{"formula": "CaBi2O4", "sg": "Fdd2, No. 43", "case": "(110) surface plane, 8.2 Å thick film", "xc": "HSE06", "electron affinity (EA) [eV]": 1.72}
{"formula": "AgCuIn2S4", "sg": "I-42m", "case": "(100) surface, 8.5 Å film", "xc": "r2SCAN", "electron affinity (EA) [eV]": 5.27}
{"formula": "InAuZrTe3", "case": "film, in (010) orientation,, film thickness ~8 Å, plane indexed on the ordered lattice", "xc": "HSE06", "remark": "doubtful", "electron affinity (EA) [eV]": 3.91}
{"formula": "FrScSe2", "sg": "P6_3/mmc, No. 194", "case": "(11-20) surface plane, 6.0 Å thick film", "xc": "vdW-DF2", "electron affinity (EA) [eV]": 2.93}
{"formula": "Pb3Sn2SeTe4", "sg": "Imm2, No. 44", "case": "(100) surface plane, 8.9 Å thick film", "xc": "TM", "electron affinity (EA) [eV]": 3.86}
{"formula": "Zr2SSe2Te", "sg": "Cm, No. 8", "case": "two-dimensional crystal, thickness of 2 layers", "xc": "HSE06+D3(BJ)", "remark": "doubtful: this k-mesh is coarse for a metal", "electron affinity (EA) [eV]": 5.04}
{"formula": "Ba3WO6 (tribarium tungstate)", "sg": "C2/m, No. 12", "case": "(010) surface plane, 12.1 Å thick film", "xc": "r2SCAN", "electron affinity (EA) [eV]": 1.66}
{"formula": "LaInOSe2", "sg": "P4/nmm, No. 129", "case": "(100) surface plane, 6.1 Å thick film", "xc": "PBEsol+D3(BJ)", "electron affinity (EA) [eV]": 3.41}
{"formula": "SrPdTe", "sg": "P-6m2, No. 187", "case": "(11-20) surface plane, 6.9 Å thick film", "xc": "HSE06", "electron affinity (EA) [eV]": 3.15}
{"formula": "LiIO3 (lithium iodate)", "sg": "P6_3, No. 173", "case": "(10-10) surface plane, 18.7 Å thick film", "xc": "SCAN", "electron affinity (EA) [eV]": 2.92}
{"formula": "AgMnO4 (silver(I) permanganate)", "sg": "P2_1/c, No. 14", "case": "(010) surface plane, 8.3 Å thick film", "xc": "r2SCAN+rVV10", "electron affinity (EA) [eV]": 5.68}
{"formula": "GaAlS3", "sg": "Cmc21", "case": "sheet, 2 layers", "xc": "PBEsol+D3", "electron affinity (EA) [eV]": 3.82}